First-principles data

crystal	space group	functional	ρ [g/cm³]
CuO26ScTi12	C2/m, #12	r2SCAN+U	3.96